Calculated properties

Task: estimate the r2SCAN+rVV10 result for Mg4AgIn7 intermetallic (C2/m, no. 12).
Answer: formation energy per atom -0.07 eV atom⁻¹

Q: What does r2SCAN meta-GGA give for rhombohedral Y2Fe17 (R-3m, no. 166)?
A: The formation energy per atom is 0.00 eV atom⁻¹.